{"formula": "Ni2Si", "sg": "Pnma", "case": "freestanding [001]-oriented nanowire, 0.48 nm in diameter,, 12 atoms per repeat, as Ni8Si4", "xc": "r²SCAN", "remark": "this method missed its lab check on elements' work functions; magnetic here, unlike the bulk, perhaps spuriously", "work function [eV]": 4.68}
{"formula": "substitutional Sb at the Ir site 3.5 Å below the Si-terminated IrSi(011) surface", "case": "axes b < a < c", "xc": "rev-vdW-DF2", "remark": "a whole plane shifted sideways, so it may depend on the slab's size; metastable, as a structure with a displaced host atom lies lower", "height of Sb above the clean surface's top atoms [Å]": -3.33, "displacement of Sb from the lattice site [Å]": 0.23, "distance from Sb to the nearest Si [Å]": 2.68, "distance from Sb to the nearest Ir [Å]": 2.71, "Bader charge of Sb [e]": 0.43, "largest displacement of a host atom [Å]": 0.59}
{"formula": "reaction C2H4* → 2 CH2* on Mo/N-terminated β-Mo2N(001)", "xc": "optB88-vdW//rev-vdW-DF2", "remark": "not checked against measurements", "reaction energy (each species adsorbed separately) [eV]": 0.12}
{"formula": "Ti2N", "sg": "P4_2/mnm", "case": "Mn_Ti defect", "xc": "PBEsol on r²SCAN geometries", "remark": "not checked against measurements", "solution energy (against bulk Mn and bulk Ti) [eV]": 1.78}
{"formula": "gas-phase reaction Zn(mmp)2 → Zn(mmp) + mmp", "case": "mmp: 1-methoxy-2-methyl-2-propoxo", "xc": "a collision-limit estimate on PBE0-D3(BJ)", "remark": "not checked against measurements", "log10 of an upper bound on the high-pressure rate constant in s⁻¹ (200 °C)": -20.2, "log10 of an upper bound on the high-pressure rate constant in s⁻¹ (300 °C)": -12.9, "log10 of an upper bound on the high-pressure rate constant in s⁻¹ (400 °C)": -7.8}
{"formula": "OsAl", "sg": "Pm-3m", "case": "C_i migration", "xc": "PBEsol on rescaled r²SCAN geometries", "remark": "not checked against measurements", "migration barrier for diffusion in three dimensions (without zero-point energy) [eV]": 1.78, "migration barrier for diffusion in three dimensions (with zero-point energy from r2SCAN) [eV]": 1.76}
{"formula": "dissociation of NiOF into NiO and F in the gas phase", "xc": "PBE0-D3(BJ)//ωB97X-D3(BJ)", "remark": "not checked against measurements; the double hybrid and the other functionals disagree", "bond dissociation energy at 0 K [eV]": 4.54}
{"formula": "gaseous TeMe(NCO)", "case": "name: (isocyanato)(methyl)tellurium", "xc": "ωB97M-V without VV10//ωB97X-D3(BJ)", "dipole moment [D]": 3.53}
{"formula": "Ca3Au4", "sg": "R-3", "case": "r2SCAN structure", "xc": "r²SCAN + Boltzmann transport with a constant relaxation time", "remark": "this method missed its lab check on Hall coefficients for a constant mean free path", "ordinary weak-field Hall coefficient at 295 K (negative if electron-like) (field along a) [×10⁻¹⁰ m³/C]": -2.33, "ordinary weak-field Hall coefficient at 295 K (negative if electron-like) (field along c) [×10⁻¹⁰ m³/C]": -4.92, "ordinary weak-field Hall coefficient at 295 K (negative if electron-like) (averaged over directions) [×10⁻¹⁰ m³/C]": -3.20}
{"formula": "B at the Σ7 (0001) twist grain boundary in hcp Ru", "case": "interstitial, 2.26 solute atoms per nm²", "xc": "PBEsol + Landauer transport", "remark": "the same calculation in r2SCAN missed its lab check on pure metals' clean boundaries; the solute changed the boundary's structure; may not be converged", "specific resistance added to the clean boundary's [fΩ m²]": -0.045, "specific resistance [fΩ m²]": 0.580, "mean electron reflection probability [%]": 49.3, "Landauer conductance per area [×10¹⁵ S/m²]": 0.8502}
{"formula": "pristine Cu(111)", "case": "reaction RuO4 → RuO3* + O* at a full inhibitor layer of (dimethylamino)dimethyl(octyl)silane (bound by SiMe2(nOct)(NMe2) → SiC12H28N* + ½ H2; 1.3 per nm²), less one molecule per cell,, 1.48 nm² cell", "xc": "rev-vdW-DF2//r²SCAN+rVV10", "remark": "not checked against measurements", "reaction energy (from the separated reactants to the adsorbed products) [eV]": -2.45}
{"formula": "aqueous Si-C hydrolysis of low-k OSG (cluster model Si(CH3)2(OH)-CH3)", "case": "3 further explicit waters, in pure water, dissociative path", "xc": "PBE0-D3(BJ)/SMD//B3LYP-D4", "remark": "this method missed its lab check; the change with temperature is unreliable", "log10 of the Eyring rate per bond in s⁻¹ (80 °C, in pure water)": -16.8, "log10 of the Eyring rate per bond in s⁻¹ (160 °C, in pure water)": -12.9}